DFT results

| compound | space group | system | functional | remark | result |
|---|---|---|---|---|---|
| InGa₂TeSe₂ | P1, #1 | bromine substituting for selenium (Br_Se) (site 4 of 4), sublattice concentration 1/12 | r2SCAN+D3(BJ)-ATM | - | substitution energy E_sub 1.01 eV |
| CoCu₂ | Fm3̄m, #225 | (111) surface plane, film 9.4 angstroms in thickness | DFT-PBEsol | - | magnetic moment 0.58 μ_B/atom |
| K₂HgSeTe | P2₁/m, #11 | - | r2SCAN+D3(BJ)-ATM | - | electron effective mass 0.21 m_0 |
| Ba₂InTe₄ | P2₁/m, #11 | (100) surface plane, film 7.8 angstroms in thickness | DFT-HSE06 | doubtful: it includes the strain energy of another functional's geometry | surface energy σ 0.34 J/m2 |
| YP5 | P21/m | (001) surface, 15.5 Å film | GAM | - | E_vac − E_F 3.72 eV |
| Ta5Al3 | Fmmm | Hf substituting for Ta (14-fold site), 1 in 20 | DFT-PBEsol | - | electronic DOS in a window of about ±0.4 eV centered on the Fermi energy 0.528 states/eV per atom |
| IrPt₃Ge₄ | Pm, #6 | neutral iridium-site vacancy (V_Ir), relative to the pure elements, supercell of 32 atoms | DFT-PBEsol | - | defect formation energy 0.96 eV |
| rhombohedral BiFeO3 | R3c | Ta substituting for Fe, 1 in 6 | BEEF-vdW | doubtful: the moment doesn't fit the electron count, so bands are partly filled on this k-mesh | theoretical max. energy gap near E_F 0.996 eV; theoretical E_gap (HOMO-LUMO) 0.000 eV |